Computed values

formula  symmetry  theory  volume [Å³ per atom]
V4Mo3  R-3  r²SCAN  14